r2SCAN+rVV10//rev-vdW-DF2 predicts that *MoF2 → *MoF + *F over Mo(111) (remark: the same calculation in rev-vdW-DF2 missed its lab check) has an energy barrier for the surface reaction from the adsorbed initial state of 0.38 eV.

RPBE//rev-vdW-DF2 predicts that N2 adsorbed on Cu(111) (remark: the same calculation in rev-vdW-DF2 missed its lab check) has an adsorption energy, with more negative values meaning stronger binding of 0.06 eV and an energy of formation from NH3(g) and H2(g) of 1.67 eV.